Relaxed structures from a DFT study of Ga on Hf's site next to W on Hf's site in HfZrO4 (Pc)

They can include metastable forms and reference structures, such as a clean host or a free molecule. Learned potentials proposed many of the starting structures, and made any amorphous part.

A periodic cell (GaHf22O96WZr24, charge -1, net moment 2 μB), relaxed in DD-r2SCAN (20.5% exact exchange):
144
Lattice="-5.2573 -10.0683 5.0593 -5.2122 5.0342 -10.1186 5.2723 -5.0342 -10.1186" pbc="T T T"
Zr -0.089 -1.214 -17.672
O -1.401 -4.837 -16.417
O -1.356 0.175 -16.418
O -0.684 -2.212 -15.868
Hf -2.416 -6.193 -15.178
W 0.242 -3.896 -15.157
Hf -2.394 -1.192 -15.171
O -3.79 -5.216 -13.909
O -1.163 -4.819 -13.93
O -3.776 -0.195 -13.918
O -1.149 0.178 -13.904
O -4.509 -7.893 -13.362
O -1.891 -7.178 -13.368
O -4.515 -2.873 -13.366
O 0.742 -2.91 -13.439
O -1.893 -2.153 -13.344
Zr -0.105 -6.202 -12.685
Zr 2.522 -3.916 -12.711
Zr -0.106 -1.2 -12.65
Zr -2.734 -8.877 -12.638
Zr -5.366 -6.208 -12.64
Zr -2.74 -3.853 -12.642
Zr -2.733 1.175 -12.649
O -3.993 -10.233 -11.369
O -1.372 -9.887 -11.37
O -3.989 -5.217 -11.364
O 1.265 -5.226 -11.425
O -1.359 -4.845 -11.385
O 3.872 -4.846 -11.36
O -3.982 -0.188 -11.383
O -1.358 0.186 -11.367
O 1.926 -2.852 -10.874
O -3.301 2.188 -10.855
O -3.303 -7.876 -10.819
O -5.93 -7.22 -10.834
O -0.68 -7.209 -10.84
O -3.308 -2.846 -10.832
O -5.932 -2.189 -10.825
O -0.678 -2.19 -10.849
Hf -2.428 -11.244 -10.116
Hf -5.042 -8.892 -10.11
Hf 0.197 -8.892 -10.114
Hf -2.409 -6.191 -10.111
Hf 2.838 -6.211 -10.113
Hf -5.033 -3.859 -10.098
Hf 0.216 -3.865 -10.129
Hf -2.412 -1.167 -10.122
Hf -5.026 1.166 -10.114
O -1.18 -9.888 -8.852
O 1.45 -5.217 -8.88
O -6.413 -4.852 -8.85
O -1.166 -4.848 -8.859
O -3.786 -0.194 -8.874
O -6.42 0.193 -8.854
O -3.799 -10.26 -8.85
O -3.785 -5.206 -8.835
O 4.078 -4.865 -8.839
O -1.174 0.187 -8.827
O -4.511 2.194 -8.368
O -1.91 -12.248 -8.318
O -4.527 -7.898 -8.306
O 0.706 -7.901 -8.306
O -7.134 -7.201 -8.313
O -1.906 -7.201 -8.313
O 3.333 -7.198 -8.299
O -4.532 -2.863 -8.302
O 0.718 -2.869 -8.314
O -7.167 -2.162 -8.306
O -1.898 -2.178 -8.346
Zr -0.142 -11.258 -7.58
Zr -2.759 -8.887 -7.581
Zr 2.485 -8.889 -7.577
Zr -5.369 -6.2 -7.565
Zr -0.14 -6.21 -7.586
Zr -8 -3.853 -7.576
Zr 2.489 -3.864 -7.582
Zr -5.38 -1.157 -7.567
Zr -2.756 -3.806 -7.542
Zr -0.179 -1.198 -7.537
Zr -2.768 1.15 -7.533
O -4.17 -0.003 -6.419
O -4.012 -10.253 -6.314
O 1.214 -10.252 -6.31
O -1.402 -9.888 -6.309
O -9.252 -5.219 -6.304
O -4.006 -5.173 -6.294
O 1.235 -5.221 -6.326
O -1.392 -4.858 -6.31
O -6.63 -4.847 -6.309
O -1.481 0.095 -6.248
O -0.704 -12.249 -5.76
O -3.334 -7.874 -5.778
O 1.898 -7.884 -5.764
O -5.937 -7.212 -5.761
O -0.713 -7.221 -5.773
O 1.923 -2.851 -5.774
O -8.577 -2.844 -5.774
O -3.321 -2.742 -5.757
O -5.964 -2.172 -5.765
O -0.711 -2.214 -5.753
O -3.374 2.224 -5.781
Hf -2.45 -11.255 -5.058
Hf 0.172 -8.899 -5.054
Hf 0.187 -3.87 -5.054
Hf 0.184 -13.935 -5.045
Hf -5.059 -8.906 -5.044
Hf -7.676 -6.208 -5.04
Hf -2.439 -6.204 -5.047
Hf -5.033 -3.814 -5.04
Ga -2.34 -1.3 -4.941
O -3.78 -0.249 -3.931
O -3.814 -10.253 -3.793
O -1.198 -9.887 -3.791
O -9.042 -5.2 -3.788
O -3.804 -5.213 -3.787
O -1.186 -4.857 -3.794
O -6.427 -4.834 -3.796
O -1.169 0.176 -3.756
O -1.92 -12.244 -3.254
O -4.538 -7.897 -3.254
O 0.713 -2.878 -3.256
O -7.167 -7.194 -3.242
O -1.921 -7.206 -3.248
O -4.552 -2.89 -3.213
O -1.918 -2.171 -3.232
Zr -2.785 -8.892 -2.515
Zr -5.402 -6.212 -2.529
Zr -0.149 -6.217 -2.52
Zr -2.763 -3.851 -2.511
Zr -0.142 -1.188 -2.52
O -1.4 -4.861 -1.253
O -4.047 -10.251 -1.249
O -1.409 -9.887 -1.249
O -4.031 -5.227 -1.244
O -3.353 -7.89 -0.705
O -5.989 -7.253 -0.732
O -3.331 -2.862 -0.689
O -0.719 -2.195 -0.718
Hf -2.45 -11.241 0.011
Hf -5.11 -8.925 0.014
Hf -2.461 -6.213 0.009
O -3.821 -10.259 1.268
O -3.834 -5.22 1.27
O -4.569 -7.908 1.807

A periodic cell (GaHf22O96WZr24, charge +1), relaxed in r2SCAN:
144
Lattice="-5.2808 -10.1022 5.078 -5.2348 5.0511 -10.1561 5.2962 -5.0511 -10.1561" pbc="T T T"
Zr -0.093 -1.246 -17.71
O -1.633 -5.129 -16.562
O -1.362 0.133 -16.467
O -0.685 -2.329 -15.953
W -2.411 -6.199 -15.249
Hf -2.393 -1.22 -15.223
Ga 0.353 -3.732 -15.112
O -1.102 -4.844 -14.154
O -3.648 -5.288 -14.046
O -3.792 -0.211 -13.963
O -1.153 0.182 -13.958
O -1.928 -7.134 -13.546
O -4.528 -7.932 -13.412
O -4.522 -2.925 -13.424
O 0.738 -2.879 -13.388
O -1.896 -2.149 -13.399
Zr -0.073 -6.169 -12.771
Zr -2.749 -8.906 -12.686
Zr -5.396 -6.274 -12.651
Zr 2.533 -3.862 -12.676
Zr -2.708 -3.838 -12.708
Zr -0.097 -1.176 -12.673
Zr -2.749 1.175 -12.696
O -4.002 -5.225 -11.459
O -1.353 -4.858 -11.485
O -4.006 -10.264 -11.412
O -1.386 -9.913 -11.41
O 1.254 -5.243 -11.403
O 3.881 -4.876 -11.384
O -4.002 -0.184 -11.398
O -1.375 0.209 -11.396
O -0.715 -7.258 -10.958
O -3.339 -7.882 -10.897
O -5.973 -7.267 -10.872
O -3.31 -2.857 -10.877
O 1.952 -2.852 -10.859
O -5.956 -2.204 -10.89
O -0.688 -2.182 -10.858
O -3.338 2.235 -10.901
Hf 0.185 -8.915 -10.175
Hf -2.412 -6.215 -10.192
Hf -5.053 -3.872 -10.167
Hf 0.218 -3.861 -10.159
Hf -5.056 1.173 -10.153
Hf -2.426 -11.265 -10.145
Hf -5.061 -8.938 -10.142
Hf 2.83 -6.236 -10.147
Hf -2.419 -1.161 -10.141
O -3.803 -10.278 -8.881
O -1.172 -9.9 -8.882
O -3.813 -5.236 -8.913
O 1.454 -5.238 -8.884
O -6.445 -4.868 -8.888
O -1.183 -4.856 -8.926
O 4.096 -4.886 -8.86
O -6.425 0.201 -8.854
O -1.167 0.188 -8.868
O -3.805 -0.195 -8.849
O 0.702 -7.923 -8.354
O -1.914 -7.216 -8.383
O -7.156 -2.194 -8.351
O -4.532 2.193 -8.388
O -1.902 -12.268 -8.341
O -4.547 -7.924 -8.345
O -7.176 -7.22 -8.335
O 3.344 -7.223 -8.34
O -4.565 -2.874 -8.344
O 0.719 -2.883 -8.335
O -1.918 -2.172 -8.342
Zr -7.995 -3.891 -7.672
Zr -0.142 -11.29 -7.618
Zr -2.759 -8.903 -7.608
Zr 2.458 -8.89 -7.627
Zr -5.391 -6.239 -7.607
Zr -0.144 -6.213 -7.628
Zr -2.781 -3.86 -7.632
Zr 2.493 -3.89 -7.592
Zr -5.373 -1.163 -7.571
Zr -0.144 -1.191 -7.597
Zr -2.807 1.204 -7.56
O -4.022 -10.28 -6.318
O 1.189 -10.324 -6.276
O -1.403 -9.918 -6.325
O -4.026 -5.218 -6.337
O 1.229 -5.25 -6.33
O -9.287 -5.123 -6.319
O -1.407 -4.858 -6.346
O -6.665 -4.813 -6.319
O -4.177 -0.053 -6.271
O -1.436 0.177 -6.31
O -0.692 -12.322 -5.793
O -3.347 -7.89 -5.802
O 1.905 -7.928 -5.8
O -5.964 -7.214 -5.771
O -0.722 -7.249 -5.821
O 1.922 -2.868 -5.788
O -3.404 -2.787 -5.84
O -0.724 -2.203 -5.784
O -3.343 2.242 -5.78
O -8.537 -2.659 -5.71
O -6.024 -2.141 -5.669
Hf -2.435 -11.278 -5.06
Hf -5.078 -8.92 -5.059
Hf 0.159 -8.907 -5.083
Hf -7.711 -6.217 -5.061
Hf -2.449 -6.219 -5.08
Hf -5.069 -3.878 -5.057
Hf 0.182 -3.881 -5.073
Hf -2.466 -1.16 -5.051
Hf 0.129 -14.003 -5.021
O -3.797 -10.276 -3.796
O -1.134 -9.958 -3.794
O -9.076 -5.216 -3.797
O -3.827 -5.222 -3.815
O -1.192 -4.875 -3.805
O -6.461 -4.832 -3.793
O -3.777 -0.178 -3.769
O -1.166 0.187 -3.783
O -1.929 -12.301 -3.259
O -4.552 -7.921 -3.252
O -7.202 -7.212 -3.255
O -1.911 -7.243 -3.288
O -4.559 -2.865 -3.262
O 0.704 -2.884 -3.269
O -1.921 -2.175 -3.261
Zr -2.776 -8.912 -2.513
Zr -5.419 -6.236 -2.527
Zr -0.138 -6.246 -2.535
Zr -2.774 -3.867 -2.518
Zr -0.136 -1.189 -2.513
O -4.045 -5.236 -1.252
O -4.062 -10.283 -1.241
O -1.417 -9.934 -1.243
O -1.401 -4.874 -1.245
O -3.346 -7.91 -0.693
O -5.979 -7.244 -0.707
O -3.352 -2.867 -0.699
O -0.722 -2.198 -0.717
Hf -2.473 -11.292 0.006
Hf -5.1 -8.923 0.017
Hf -2.45 -6.227 0.027
O -3.831 -10.302 1.276
O -3.845 -5.24 1.282
O -4.551 -7.933 1.84

A periodic cell (GaHf22O96WZr24, net moment 1 μB), relaxed in r2SCAN:
144
Lattice="-5.2808 -10.1022 5.078 -5.2348 5.0511 -10.1561 5.2962 -5.0511 -10.1561" pbc="T T T"
Zr -0.075 -1.181 -17.789
O -1.359 0.13 -16.479
O -1.427 -4.843 -16.442
O -0.666 -2.306 -15.958
Hf -2.437 -6.221 -15.232
W 0.224 -3.871 -15.235
Hf -2.429 -1.186 -15.222
O -3.778 -5.22 -13.955
O -1.105 -4.799 -13.99
O -3.781 -0.202 -13.963
O -1.147 0.174 -13.957
O 0.706 -2.973 -13.533
O -4.52 -7.915 -13.424
O -1.896 -7.182 -13.416
O -4.536 -2.877 -13.415
O -1.893 -2.164 -13.414
Zr 2.547 -3.942 -12.769
Zr -2.738 -8.898 -12.688
Zr -5.388 -6.231 -12.69
Zr -0.088 -6.23 -12.733
Zr -2.751 -3.853 -12.677
Zr -0.113 -1.196 -12.687
Zr -2.742 1.185 -12.689
O 1.274 -5.243 -11.468
O -4.007 -10.285 -11.411
O -1.373 -9.917 -11.41
O -4.012 -5.24 -11.402
O -1.366 -4.865 -11.431
O 3.889 -4.863 -11.405
O -4.005 -0.187 -11.402
O -1.364 0.177 -11.408
O -3.316 -7.909 -10.86
O -5.962 -7.267 -10.885
O -0.68 -7.238 -10.881
O -3.329 -2.849 -10.873
O 1.919 -2.845 -10.948
O -5.966 -2.205 -10.859
O -0.694 -2.208 -10.9
O -3.313 2.198 -10.886
Hf -2.425 -11.269 -10.15
Hf 0.202 -8.919 -10.153
Hf -2.417 -6.214 -10.154
Hf 2.849 -6.234 -10.156
Hf 0.219 -3.88 -10.173
Hf -2.428 -1.17 -10.152
Hf -5.059 -8.928 -10.15
Hf -5.059 -3.881 -10.142
Hf -5.047 1.173 -10.136
O -3.817 -10.315 -8.877
O -1.183 -9.926 -8.888
O -3.796 -5.228 -8.868
O 1.465 -5.234 -8.913
O -6.437 -4.869 -8.883
O -1.166 -4.864 -8.895
O 4.1 -4.863 -8.882
O -3.792 -0.197 -8.865
O -6.441 0.193 -8.869
O -1.175 0.2 -8.854
O -1.931 -12.294 -8.353
O 0.726 -2.877 -8.357
O -1.902 -2.189 -8.387
O -4.524 2.209 -8.384
O -4.55 -7.931 -8.345
O 0.71 -7.928 -8.339
O -7.165 -7.226 -8.345
O -1.915 -7.228 -8.349
O 3.354 -7.215 -8.334
O -4.557 -2.875 -8.343
O -7.198 -2.164 -8.328
Zr -0.141 -11.294 -7.606
Zr -2.772 -8.916 -7.609
Zr 2.492 -8.909 -7.607
Zr -5.384 -6.222 -7.596
Zr -0.142 -6.231 -7.618
Zr -8.034 -3.876 -7.613
Zr 2.502 -3.875 -7.61
Zr -2.763 -3.822 -7.577
Zr -5.424 -1.191 -7.603
Zr -0.178 -1.207 -7.571
Zr -2.755 1.175 -7.564
O -4.281 0.104 -6.432
O -4.04 -10.282 -6.332
O 1.209 -10.283 -6.327
O -1.418 -9.922 -6.33
O -9.289 -5.233 -6.326
O -4.024 -5.183 -6.314
O 1.236 -5.241 -6.341
O -6.658 -4.857 -6.333
O -1.403 -4.872 -6.329
O -1.536 0.067 -6.269
O -0.712 -12.294 -5.786
O -3.352 -7.891 -5.804
O 1.908 -7.897 -5.786
O -5.966 -7.238 -5.782
O -0.717 -7.25 -5.795
O 1.934 -2.865 -5.795
O -8.614 -2.845 -5.803
O -3.349 -2.718 -5.803
O -5.988 -2.171 -5.783
O -0.704 -2.233 -5.778
O -3.401 2.209 -5.734
Hf 0.187 -13.972 -5.077
Hf -2.465 -11.295 -5.081
Hf -5.077 -8.93 -5.061
Hf 0.172 -8.925 -5.07
Hf -7.705 -6.222 -5.069
Hf -2.446 -6.226 -5.066
Hf 0.187 -3.888 -5.072
Hf -5.049 -3.823 -5.065
Ga -2.327 -1.315 -4.954
O -3.794 -0.248 -3.96
O -3.825 -10.287 -3.806
O -1.191 -9.921 -3.804
O -9.084 -5.217 -3.805
O -3.815 -5.231 -3.803
O -1.183 -4.875 -3.8
O -6.453 -4.841 -3.814
O -1.162 0.169 -3.773
O -1.931 -12.288 -3.275
O -4.561 -7.92 -3.268
O -7.207 -7.207 -3.251
O -1.933 -7.23 -3.259
O 0.716 -2.895 -3.265
O -4.567 -2.902 -3.233
O -1.923 -2.183 -3.237
Zr -2.797 -8.922 -2.524
Zr -5.419 -6.224 -2.546
Zr -0.152 -6.242 -2.517
Zr -2.77 -3.872 -2.519
Zr -0.132 -1.2 -2.527
O -4.084 -10.281 -1.249
O -1.424 -9.93 -1.249
O -4.053 -5.249 -1.243
O -1.411 -4.875 -1.241
O -6.038 -7.3 -0.754
O -3.372 -7.913 -0.7
O -3.346 -2.868 -0.692
O -0.714 -2.203 -0.707
Hf -2.462 -11.287 0.009
Hf -5.13 -8.951 0.015
Hf -2.475 -6.233 0.01
O -3.831 -10.301 1.274
O -3.845 -5.238 1.279
O -4.592 -7.936 1.808

A periodic cell (GaHf22O96WZr24, charge -1, net moment 2 μB), relaxed in r2SCAN:
144
Lattice="-5.2808 -10.1022 5.078 -5.2348 5.0511 -10.1561 5.2962 -5.0511 -10.1561" pbc="T T T"
Zr -0.086 -1.218 -17.739
O -1.409 -4.851 -16.473
O -1.364 0.175 -16.474
O -0.684 -2.222 -15.919
Hf -2.427 -6.214 -15.236
W 0.243 -3.908 -15.214
Hf -2.403 -1.196 -15.227
O -3.803 -5.237 -13.96
O -1.168 -4.827 -13.982
O -3.788 -0.198 -13.969
O -1.148 0.182 -13.953
O 0.743 -2.92 -13.493
O -4.532 -7.922 -13.412
O -1.903 -7.199 -13.419
O -4.539 -2.884 -13.416
O -1.905 -2.157 -13.393
Zr 2.536 -3.928 -12.76
Zr -2.744 -8.906 -12.687
Zr -5.388 -6.229 -12.69
Zr -0.104 -6.22 -12.737
Zr -2.753 -3.865 -12.691
Zr -0.106 -1.205 -12.699
Zr -2.743 1.179 -12.698
O 1.269 -5.244 -11.464
O -4.012 -10.268 -11.408
O -1.38 -9.92 -11.409
O -4.01 -5.236 -11.403
O -1.367 -4.86 -11.424
O 3.886 -4.861 -11.398
O -4.003 -0.189 -11.421
O -1.367 0.189 -11.404
O -3.318 -7.9 -10.856
O -5.956 -7.247 -10.872
O -0.683 -7.237 -10.879
O -3.323 -2.853 -10.87
O 1.934 -2.857 -10.915
O -5.959 -2.2 -10.863
O -0.681 -2.199 -10.885
O -3.315 2.198 -10.893
Hf -2.437 -11.282 -10.156
Hf 0.198 -8.921 -10.154
Hf -2.418 -6.212 -10.151
Hf 2.852 -6.233 -10.153
Hf 0.219 -3.879 -10.17
Hf -2.422 -1.171 -10.161
Hf -5.047 1.17 -10.153
Hf -5.062 -8.922 -10.149
Hf -5.054 -3.872 -10.138
O -3.811 -10.297 -8.882
O -1.18 -9.919 -8.885
O -3.797 -5.227 -8.868
O 1.462 -5.237 -8.913
O -6.436 -4.865 -8.883
O -1.166 -4.862 -8.892
O 4.102 -4.879 -8.87
O -3.796 -0.197 -8.904
O -6.442 0.195 -8.886
O -1.173 0.192 -8.858
O -1.91 -2.182 -8.378
O -4.535 2.199 -8.399
O -1.922 -12.286 -8.348
O -4.55 -7.927 -8.337
O 0.706 -7.93 -8.338
O -7.169 -7.223 -8.344
O -1.917 -7.223 -8.345
O 3.345 -7.22 -8.33
O -4.555 -2.875 -8.336
O 0.719 -2.881 -8.347
O -7.202 -2.167 -8.336
Zr -0.141 -11.296 -7.61
Zr -2.77 -8.917 -7.612
Zr 2.497 -8.919 -7.609
Zr -5.39 -6.221 -7.596
Zr -0.139 -6.231 -7.617
Zr -8.034 -3.866 -7.606
Zr 2.503 -3.878 -7.612
Zr -2.766 -3.821 -7.574
Zr -5.402 -1.163 -7.598
Zr -0.176 -1.203 -7.57
Zr -2.776 1.155 -7.564
O -4.191 -0.002 -6.438
O -4.034 -10.288 -6.334
O 1.217 -10.287 -6.331
O -1.411 -9.921 -6.329
O -9.296 -5.236 -6.324
O -4.027 -5.193 -6.314
O 1.238 -5.24 -6.347
O -6.663 -4.862 -6.33
O -1.401 -4.876 -6.331
O -1.491 0.093 -6.268
O -0.707 -12.293 -5.779
O -3.348 -7.898 -5.797
O 1.907 -7.908 -5.783
O -5.963 -7.239 -5.78
O -0.716 -7.249 -5.792
O -8.616 -2.851 -5.794
O 1.932 -2.858 -5.794
O -3.338 -2.755 -5.78
O -5.99 -2.18 -5.784
O -0.711 -2.228 -5.778
O -3.387 2.231 -5.798
Hf 0.186 -13.982 -5.065
Hf -2.46 -11.293 -5.079
Hf -5.081 -8.936 -5.065
Hf 0.174 -8.929 -5.075
Hf -7.708 -6.228 -5.061
Hf -2.449 -6.225 -5.069
Hf 0.189 -3.885 -5.076
Hf -5.054 -3.827 -5.062
Ga -2.348 -1.305 -4.966
O -3.798 -0.249 -3.943
O -3.826 -10.29 -3.807
O -1.199 -9.917 -3.805
O -9.078 -5.219 -3.802
O -3.816 -5.234 -3.801
O -1.187 -4.87 -3.808
O -6.451 -4.848 -3.81
O -1.168 0.182 -3.767
O -1.932 -12.283 -3.268
O -4.562 -7.926 -3.266
O -7.203 -7.216 -3.255
O -1.934 -7.227 -3.26
O 0.712 -2.889 -3.269
O -4.574 -2.9 -3.229
O -1.928 -2.176 -3.242
Zr -2.796 -8.922 -2.527
Zr -5.425 -6.232 -2.542
Zr -0.149 -6.238 -2.532
Zr -2.775 -3.864 -2.523
Zr -0.14 -1.192 -2.531
O -4.069 -10.285 -1.251
O -1.41 -4.877 -1.254
O -1.419 -9.921 -1.25
O -4.053 -5.245 -1.245
O -3.368 -7.914 -0.705
O -6.016 -7.281 -0.734
O -3.346 -2.869 -0.69
O -0.721 -2.205 -0.718
Hf -2.46 -11.28 0.009
Hf -5.131 -8.954 0.011
Hf -2.471 -6.235 0.007
O -3.833 -10.296 1.274
O -3.846 -5.24 1.274
O -4.592 -7.936 1.812
